Zr2AuAl2 (P4/mbm) by PET-OMat-S (machine-learned potential) => c44 100.4 GPa, Voigt-Reuss-Hill Poisson ratio ν_VRH 0.215, polycrystalline P-wave velocity 5.302 km/s, polycrystalline transverse sound velocity 3.193 km/s, elastic Debye temperature θD 394.1 K
Ti₂NbRu₆Al₃ (P3̄m1), substitutional Ta on the Nb site (Ta(Nb)), 1 in 4 by hybrid DFT (HSE06) => electronic density of states near the Fermi level (within about 0.4 eV) 0.545 states/eV per atom
PdCu₄Sb (F4̄3m), neutral missing Cu atom (v(Cu)), 24-atom cell by hybrid DFT (HSE06) => electronic density of states near the Fermi level (within about 0.4 eV) 0.343 states/eV per atom
Ti3Al (I4/mmm), (100) surface, 5.9 Å film by PET-MAD-S 1.6 (machine-learned potential) => specific surface energy 2.05 J/m²